DFT results

r2SCAN meta-GGA predicts that a Si dangling bond (backed by two O and one Si) with added F near the interface of SiO2 on Si(111) (1.4 Å into the amorphous SiO2 from interface 1) (remark: one site in one model; the site was built around H, so may be tight; a lower structure may be missing; not checked against measurements) has a reaction energy ΔE for passivation with a reservoir of F$_2$ molecules (Fermi level in the middle of the silicon band gap, negative when exothermic) of -5.90 eV and an energy change on passivation by HF, giving off 1/2 H$_2$, with the Fermi level at the centre of the silicon band gap (negative if energy is released) of -3.08 eV. r2SCAN meta-GGA predicts that V_O–F complex near the a-Al$_2$O$_3$/a-InGaZn$_4$O$_7$ interface (z = 5.2 Å into amorphous Al$_2$O$_3$, with z = 0 at interface 1) (remark: one site in one model; a nearby site is lower; a lower state of another sort isn't counted; includes a wider rearrangement of the stack; a lower structure may be missing; not checked against measurements) has an energy of reaction for passivation, atoms referenced to F$_2$ molecules, Fermi energy at midgap of a-InGaZn$_4$O$_7$ (negative = exothermic) of -3.52 eV and a reaction energy of passivation by HF with release of 1/2 H$_2$, Fermi level at midgap of amorphous InGaZn$_4$O$_7$ (negative = exothermic) of -0.71 eV. r2SCAN meta-GGA predicts that a Ge dangling-bond site (backing atoms Ge, Ge, O) with incorporated fluorine in the vicinity of the interface of HfO$_2$ with (001)-oriented Ge (bottom interface Ge(001)/HfO$_2$, no. 2, 0.3 Å on the Ge side) (remark: one site in one model; the site was built around H, so may be tight; a lower structure may be missing; not checked against measurements) has a reaction energy ΔE for passivation with a reservoir of F$_2$ molecules (Fermi level in the middle of the germanium band gap, negative when exothermic) of -3.38 eV and an energy change on passivation by HF, giving off 1/2 H$_2$, with the Fermi level at the centre of the germanium band gap (negative if energy is released) of -0.57 eV. HSE06 hybrid DFT predicts that V_O + F near the interface of a-SiO$_2$ on a-InGaZnO$_4$ (model 2) (z = 6.4 Å into amorphous InGaZnO$_4$, with z = 0 at interface 2) (remark: one site in one model; includes a wider rearrangement of the stack; a lower structure may be missing; not checked against measurements) has an energy of reaction for passivation, atoms referenced to F$_2$ molecules, Fermi energy at midgap of a-InGaZnO$_4$ (negative = exothermic) of -2.34 eV and a reaction energy of passivation by HF with release of 1/2 H$_2$, Fermi level at midgap of amorphous InGaZnO$_4$ (negative = exothermic) of 0.56 eV. r2SCAN meta-GGA predicts that V_O–F complex near the a-Al$_2$O$_3$/a-In$_3$GaZn$_2$O$_8$ interface (z = 2.6 Å into amorphous In$_3$GaZn$_2$O$_8$, with z = 0 at interface 1) (remark: one site in one model; the defect moves or rebonds away from this site; a lower structure may be missing; not checked against measurements) has an energy of reaction for passivation, atoms referenced to F$_2$ molecules, Fermi energy at midgap of a-In$_3$GaZn$_2$O$_8$ (negative = exothermic) of -3.96 eV and a reaction energy of passivation by HF with release of 1/2 H$_2$, Fermi level at midgap of amorphous In$_3$GaZn$_2$O$_8$ (negative = exothermic) of -1.15 eV. HSE06 hybrid DFT predicts that a Si dangling bond (backed by one Ge, one O and one Si) with added F near the interface of HfO2/SiO2 on Si0.75Ge0.25(001) strained to Si (0.6 Å into the Si0.75Ge0.25 from interface 1, the upper (001) face of Si0.75Ge0.25 against SiO2) (remark: one site in one model; the site was built around H, so may be tight; a lower structure may be missing; not checked against measurements) has an energy of reaction for passivation, with the atomic chemical potential fixed by F$_2$ molecules and E$_F$ at the centre of the Si$_{0.75}$Ge$_{0.25}$ band gap (negative if energy is released) of -5.18 eV and a passivation reaction energy (negative if exothermic) from HF, releasing 1/2 H2 (Fermi level at mid-gap of Si0.75Ge0.25) of -2.27 eV. r2SCAN meta-GGA predicts that a Si dangling bond (backed by three C) with added F near the interface of SiO2 on 4H-SiC(1-100) (0.3 Å into the 4H-SiC from interface 1) (remark: one site in one model; the site was built around H, so may be tight; a lower structure may be missing; not checked against measurements) has a passivation energy (negative if exothermic) relative to molecular F$_2$, for E$_F$ at the 4H-SiC mid-gap of -5.71 eV and a passivation reaction energy (negative if exothermic) from HF, releasing 1/2 H2 (Fermi level at mid-gap of 4H-SiC) of -2.89 eV. HSE06 hybrid DFT gives an O vacancy with added F near the interface of amorphous HfO2 on amorphous InGa3Zn2O8 (2.0 Å into the amorphous HfO2 from interface 1) (remark: one site in one model; includes a wider rearrangement of the stack; a lower structure may be missing; not checked against measurements) an energy of reaction for passivation, atoms referenced to F$_2$ molecules, Fermi energy at midgap of a-InGa$_3$Zn$_2$O$_8$ (negative = exothermic) of -1.83 eV and a reaction energy of passivation by HF with release of 1/2 H$_2$, Fermi level at midgap of amorphous InGa$_3$Zn$_2$O$_8$ (negative = exothermic) of 1.07 eV.